Computed values

[DFT (r2SCAN)] amorphous InGaZnO₄, Ga atom (bonded to 5 O; 3.17 Å from the defect) at an O vacancy (charge +2; the missing O was bonded to 2 In, 1 Ga and 1 Zn; nearest metals In at 2.3 Å, In at 2.3 Å, Zn at 2.5 Å, Ga at 2.9 Å and Ga at 3.2 Å) (remark: such values missed their lab check; a learned potential made the glass): NQCC C_Q for Ga-71 = -14.9 MHz, ηQ = 0.42